{"formula": "gas-phase dissociative ionization e⁻ + CuMe → Cu⁺ + CH3 + 2 e⁻", "xc": "r²SCAN-D4//ωB97X-D3(BJ)", "remark": "not checked against measurements", "thermodynamic energy threshold E_thr at 0 K [eV]": 10.70}
{"formula": "dissociative electron attachment to gas-phase Fe(OH) giving Fe⁻ + OH", "xc": "PBE0-D3(BJ)//ωB97X-D3(BJ)", "remark": "not checked against measurements; a ground state's spin is unsure", "thermodynamic energy threshold E_thr at 0 K [eV]": 3.27}
{"formula": "glassy ZrF4", "case": "reaction ZrCl3* + F* + SiCl4(g) → ZrCl4* + SiFCl3(g) at a top Zr atom (originally bonded to 6 F), 1.39 nm² cell", "xc": "rev-vdW-DF2//r²SCAN+rVV10", "remark": "not checked against measurements; a state may be metastable; one site of one small amorphous model", "ΔE_rxn for the ligand-uptake step [eV]": 0.19}
{"formula": "α-cristobalite SiO2(101) slab with single (Q3) silanols at a coverage of 4.9 nm⁻²", "case": "C atom (in C6H16MoN3; bonded to 3 H and C; one of 3 alike) of the adsorbed product of the step O-Mo(NtBu)2(NMe2)* → O-Mo(NtBu)(NMe2)(NH)* + Me2C=CH2 (earlier: Mo(NtBu)2(NMe2)2 binds at O-H and loses NMe2 as HNMe2), coverage 0.61 per nm²", "xc": "r²SCAN ΔSCF on r²SCAN+rVV10 geometries", "remark": "its lab check passed, but had no case like this; the product may have lower forms", "C 1s BE (vs. E_vac of the adsorbate-free surface, one-point calibration to experiment) [eV]": 290.31}
{"formula": "single phosphorus adatom on a bare InP(110) surface", "xc": "transition-state theory on r²SCAN+rVV10", "remark": "this method missed its lab check on barriers", "surface-diffusion hop rate per path, lowest-barrier direction, 25 °C [s⁻¹]": 160, "surface-diffusion hop rate per path, lowest-barrier direction, 100 °C [s⁻¹]": 23000, "surface-diffusion hop rate per path, lowest-barrier direction, 250 °C [s⁻¹]": 6.6e+06, "surface-diffusion hop rate per path, lowest-barrier direction, 400 °C [s⁻¹]": 1.5e+08}
{"formula": "PdBe12", "sg": "I4/mmm", "case": "r2SCAN structure", "xc": "r²SCAN + SOC + Boltzmann transport with a constant relaxation time", "remark": "the same calculation in r2SCAN missed its lab check on Hall coefficients for a constant mean free path; a component's sign depends on the scattering that is assumed", "295 K ordinary Hall coeff. (low field, B along a, − for electrons, + for holes) [×10⁻¹⁰ m³/C]": 7.10, "ordinary Hall coefficient R0 in the low-field limit (T = 295 K, H ∥ c, negative for electrons) [×10⁻¹⁰ m³/C]": 2.91, "direction-averaged ordinary low-field Hall coefficient RH at 295 K (negative for electrons) [×10⁻¹⁰ m³/C]": 5.70}
{"formula": "V_O+2H complex in a-InGaZnO (In:Ga:Zn = 2:1:1)", "xc": "r²SCAN", "remark": "a learned potential made the glass; not checked against measurements; the RPA puts such levels lower in energy", "standard deviation of the (+2/0) charge transition level over sites [eV]": 0.20, "site-to-site variation (standard deviation) of the +2/0 level, after any energetically favorable hop at each charge [eV]": 0.25}
{"formula": "tetragonal Pt3Sb", "sg": "I4/mmm, no. 139", "case": "r2SCAN structure", "xc": "r²SCAN + SOC + Boltzmann transport with a constant mean free path", "remark": "the same calculation in r2SCAN missed its lab check; so anisotropic that a polycrystal's value can lie far from the mean", "295 K ordinary Hall coeff. (low field, B along a, − for electrons, + for holes) [×10⁻¹⁰ m³/C]": 7.06, "ordinary Hall coefficient R0 in the low-field limit (T = 295 K, H ∥ c, negative for electrons) [×10⁻¹⁰ m³/C]": 8.30, "direction-averaged ordinary low-field Hall coefficient RH at 295 K (negative for electrons) [×10⁻¹⁰ m³/C]": 7.47}
{"formula": "cubic rhodium aluminide", "sg": "Pm-3m, no. 221", "case": "free-standing (100) slab, 0.74 nm thick,, 5 atomic layers, both faces Al-terminated, 300 K, current along [010]", "xc": "RPBE on rescaled r²SCAN geometries", "remark": "not checked against measurements; functionals differ widely on its moments", "G_ball/W [G₀/nm]": 7.46, "area-normalized ballistic conductance [×10¹⁵ S/m²]": 0.766, "per-area ballistic conductance ratio (G/A)/(G/A)_bulk": 1.60, "σ/σ_bulk in the constant relaxation time approximation with τ = τ_bulk": 0.891, "fraction of the ballistic conductance carried by the more conductive spin channel [%]": 50}
{"formula": "diamond cubic Si", "sg": "Fd-3m", "case": "C on Si's site, in its lowest form at each charge", "xc": "r²SCAN", "Ω_rel at q = 0 [Å³]": -25.1, "biaxial strain coefficient of the formation energy, (001) plane, tensile strain positive, charge state q = 0 [meV/%]": 192, "slope of defect formation energy vs. axial tensile strain, uniaxial stress in the [110] direction, q = 0 [meV/%]": 90}
{"formula": "bare Si0.5Ge0.5(100) in the p(2×2) buckled-dimer reconstruction", "case": "reaction Si2H6 → SiH2(SiH3)* + H*, 1.22 nm² cell", "xc": "optB88-vdW//r²SCAN+rVV10", "remark": "not checked against measurements; one random arrangement of the alloy", "final-state energy with products adsorbed, relative to reactants at infinite separation [eV]": -1.61}
{"formula": "a-InZnO (In:Zn = 1:1)", "case": "O atom (neighbours Zn at 2.04 Å (which has 4 O), Zn at 2.07 Å (4 O), In at 2.15 Å (5 O), In at 2.21 Å (6 O); 2.74 Å from the defect) at an O vacancy (charge 0; the missing O was bonded to 2 In and 2 Zn; nearest metals Zn at 1.6 Å, In at 2.0 Å, Zn at 2.1 Å, In at 2.3 Å and Zn at 3.4 Å)", "xc": "r²SCAN", "remark": "not checked against measurements; a learned potential made the glass; it may ionize in a larger cell; with the core hole its sign may differ", "initial-state O 1s binding energy relative to the average for oxygen in the defect-free film [eV]": 0.04, "initial-state oxygen 1s core-electron binding energy minus that of the same atom without the defect [eV]": 0.28}
{"formula": "MoSi2", "sg": "I4/mmm", "case": "free-standing 0.95 nm diameter [110] nanowire, 24 atoms per repeat, as Mo8Si16", "xc": "RPBE on rescaled r²SCAN geometries", "remark": "this method missed its lab check on elements' work functions; partly reconstructed from the ideal cut", "work function Φ [eV]": 4.29}
{"formula": "monoclinic IGZO", "sg": "P2/m, no. 10", "case": "V(O)–Ga(Zn) complex, with its cations ordered, on the O site with 2 Ga + 2 Zn neighbours at a mean 1.99 Å, net spin 1 μB at charge +2 and 0 μB at charge +1, in a metastable form at charge +2", "xc": "HSE", "remark": "one charge is never the lowest (negative U); the pair isn't bound at some charges", "configuration coordinate displacement ΔQ for the +2/+1 transition [amu^½ Å]": 4.77, "max. atomic displacement, +2/+1 [Å]": 0.29}
{"formula": "cubic titanium nitride", "sg": "Fm-3m, no. 225", "case": "under a constant hydrostatic pressure of 4 GPa, in tension along [100], other stresses relaxed, stress and strain counted from the hydrostatic state", "xc": "r²SCAN", "remark": "past the first instability in r2SCAN", "relative change in volume ΔV/V0 under 10% tensile strain [%]": 6.9, "relative change in volume ΔV/V0 under 12.5% tensile strain [%]": 8.5, "relative change in volume ΔV/V0 under 15% tensile strain [%]": 10.2, "relative change in volume ΔV/V0 under 17.5% tensile strain [%]": 11.9, "relative change in volume ΔV/V0 under 20% tensile strain [%]": 13.6}
{"formula": "Si-terminated PtSi(011) slab with one I atom substituted for Si in its uppermost atomic plane", "case": "axes b < a < c, I relaxes off the site", "xc": "r²SCAN+rVV10 on rescaled rev-vdW-DF2 geometries", "remark": "the same calculation in rev-vdW-DF2 missed its lab check on pure metals; metastable, as the impurity lies lower away from the site", "I-for-Si substitutional energy with μ(I) = E(HI, gas) − ½E(H2, gas) and μ(Si) = E(solid Si) per atom [eV]": -0.94, "impurity segregation energy, E(this site) − E(same site type 5.1 Å deep) [eV]": -4.94}
{"formula": "antimony–rhenium neutral-atom pair in isolation", "case": "lowest electronic state found, relative to the separate atoms", "xc": "scalar-relativistic LDA", "remark": "not checked against measurements", "energy relative to the separated atoms at R = 0.4 Å [eV]": 8320.1, "energy relative to the separated atoms at R = 0.45 Å [eV]": 5754.2, "energy relative to the separated atoms at R = 0.5 Å [eV]": 4110.6, "energy relative to the separated atoms at R = 0.6 Å [eV]": 2248.6, "energy relative to the separated atoms at R = 0.7 Å [eV]": 1284.8, "energy relative to the separated atoms at R = 0.8 Å [eV]": 755.3}
{"formula": "interstitial chlorine in amorphous indium gallium zinc oxide (In:Ga:Zn = 1:3:2)", "case": "at a site where it rests at charge -1 as a chloride ion, with Cl bonded to Zn at 2.37 Å, Ga at 2.60 Å, In at 2.89 Å, Fermi level at the conduction band minimum, against ½Cl2", "xc": "HSE06 (relaxed in HSE06)", "remark": "a learned potential made the glass; not checked against measurements; one site in one model", "E_f (q = -1) [eV]": -1.41}
{"formula": "AlF3 on Ru(0001)", "xc": "optB88-vdW//rev-vdW-DF2", "remark": "the same calculation in rev-vdW-DF2 missed its lab check on binding energies", "adsorption Gibbs free energy ΔG_ads(T, p) at T = 200 °C and p = 10 Pa, harmonic approximation [eV]": -0.35, "adsorption Gibbs free energy ΔG_ads(T, p) at T = 300 °C and p = 10 Pa, harmonic approximation [eV]": -0.11, "adsorption Gibbs free energy ΔG_ads(T, p) at T = 400 °C and p = 10 Pa, harmonic approximation [eV]": 0.14}
{"formula": "Al vacancy on Al/Ni-terminated D513 Ni2Al3(01-11)", "case": "ideal cut, lowest-energy termination", "xc": "r²SCAN + transition-state theory with r²SCAN vibrations", "remark": "this method missed its lab check on pure metals' adatoms; its lowest form is Ni vacancy plus Ni on Al's site; a lower form of the defect may exist; this ideal face wouldn't be stable in equilibrium", "log₁₀(D⊥ / cm² s⁻¹) of the defect at 300 °C, perpendicular to [100]": -14.9, "log10 surface mass diffusivity δD [cm³/s], stoichiometric crystal, across [100], 100 °C": -50.2, "log10 surface mass diffusivity δD [cm³/s], stoichiometric crystal, across [100], 300 °C": -35.6, "log10 surface mass diffusivity δD [cm³/s], stoichiometric crystal, across [100], 400 °C": -31.6}
{"formula": "hydroxylated monoclinic ZrO2(-111), with 4.5 bridging OH per nm², carrying the product of O-H* + Ru(tmm)(CO)3 → O-Ru(CO)3(tmm·H)*", "case": "reaction Ru(CO)3(tmm·H)* + H2 → Ru(CO)2(tmm·H)(H2)* + CO, 1.33 nm² cell, gas at 10 Pa", "xc": "transition-state theory on ωB97M-V//r²SCAN+rVV10", "remark": "not checked against measurements", "Arrhenius activation energy for desorption of the gaseous product at 250 °C [eV]": 0.33, "log10 of the first-order rate constant for desorption of the gaseous product in s⁻¹ at 250 °C": 12.1}
{"formula": "amorphous Ga-Zn oxide (Ga:Zn = 1:1)", "case": "Zn atom (bonded to 4 O at 1.92 to 2.32 Å), defect-free, quenched sample 2", "xc": "r²SCAN with semicore states", "remark": "such values missed their lab check; a learned potential made the glass", "⁶⁷Zn quadrupole coupling constant (C_Q) [MHz]": 39.1}
{"formula": "neutral loss of NH2 on electron ionization of gaseous SbBr2(NH2) (products: SbBr2⁺ + NH2 + 2 e⁻)", "xc": "PBE0-D3(BJ)//ωB97X-D3(BJ)", "remark": "not checked against measurements", "thermodynamic energy threshold E_thr at 0 K [eV]": 10.80}
{"formula": "t-ZrO2:Sr (P42/nmc) with 3.12% Sr on the cation sublattice and 1.56% charge-compensating V_O on the O sublattice", "case": "clamped to the polar phase's (111) plane at -3% biaxial strain, in its own lowest orientation, one quasi-random Zr31SrO63 cell", "xc": "r²SCAN+rVV10", "remark": "this method missed its lab check; the tetragonal cell is distorted, and is tetragonal only on average; linear only in small fields", "average clamped static dielectric constant": 53.8, "static κ normal to the film at fixed strain, fourfold axis about 55° off the film normal": 85.6, "smallest eigenvalue of the static εr tensor at zero strain change": 18.4, "intermediate principal clamped static permittivity ε^S": 31.0, "greatest principal value of the static relative permittivity tensor at zero strain change": 112.1}
{"formula": "Cl-doped Janus 2H-MoSSe monolayer, Cl on the Se sublattice, free-standing", "xc": "dielectric-dependent range-separated hybrid r²SCAN", "remark": "a further charge may be stable", "preferred charge state when the Fermi level lies at the middle of the band gap [e]": 1, "largest stable q (signed) [e]": 1, "minimum stable charge state [e]": -1}
{"formula": "gas-phase reaction CHCl3 → CCl3 + H", "xc": "PBE0-D3(BJ)", "r(C-H), leaving ligand, reactant geometry [Å]": 1.084, "total Mayer-Wiberg bond order to the leaving ligand": 0.90, "relaxed stretching force constant of the bond being broken [N/m]": 553, "q_Bader(leaving ligand) in the reactant [e]": 0.13, "De to unrelaxed fragments [kJ/mol]": 419}
{"formula": "amorphous In-Zn oxide (In:Zn = 1:3)", "case": "O atom (neighbours Zn at 1.99 Å (which has 3 O), Zn at 2.02 Å (4 O), In at 2.13 Å (6 O), In at 2.30 Å (6 O)), defect-free, quenched sample 4", "xc": "HSE06 ΔSCF on r²SCAN geometries", "remark": "not checked against measurements; a learned potential made the glass", "O 1s core-level binding energy shift relative to the O average in the defect-free film [eV]": 0.41}
{"formula": "Ni adatom on a freestanding GaSe monolayer", "xc": "dielectric-dependent range-separated hybrid r²SCAN", "remark": "the same atoms are lower as another defect; such values missed their lab check", "(+/0) thermodynamic transition level above the valence band edge [eV]": 1.72, "(+/0) thermodynamic transition level below the conduction band edge [eV]": 2.02, "ε(+1/0) vs. vacuum [eV]": -5.07, "(0/-) thermodynamic transition level above the valence band edge [eV]": 2.67, "(0/-) thermodynamic transition level below the conduction band edge [eV]": 1.07, "ε(0/-1) vs. vacuum [eV]": -4.13}
{"formula": "dissociation of adsorbed MoO2(NH3)Cl2 into adsorbed MoO2(NH2)Cl2 and H on Mo/N-terminated β-Mo2N(001)", "xc": "optB88-vdW//rev-vdW-DF2", "remark": "the same calculation in rev-vdW-DF2 missed its lab check; only an estimate, as no saddle converged", "activation barrier relative to the adsorbed reactant [eV]": 2.08}
{"formula": "gaseous MgBr2", "case": "name: magnesium dibromide", "xc": "ωB97X-D3(BJ)", "zero-point vibrational energy [eV]": 0.058}
{"formula": "an O vacancy in a stack of monoclinic HfO2(001) between TaC(001) electrodes", "case": "4.7 Å from the electrode's outer plane at interface 2, in the monoclinic HfO2, at a site bonded to 3 Hf, 7.5×10¹³ per cm²", "xc": "r²SCAN", "remark": "one site in one model; not checked against measurements", "formation energy with the electron reservoir at the electrode Fermi level and O2 molecules as the atomic reservoir [eV]": 6.00, "E_scav(O), this site → interstitial in the electrode interior (negative = exothermic) [eV]": 7.21, "E_scav(O), this site → pre-existing V_C in the electrode (negative = exothermic) [eV]": 3.17, "interface segregation energy of O from this site, nearer interface (negative if favourable) [eV]": 1.11}
{"formula": "gaseous Ru(SiH2Cl)(chd)Cl(CO)2", "case": "chd: 1,3-cyclohexadiene", "xc": "ωB97X-D3(BJ)", "molecular dipole moment [D]": 7.27}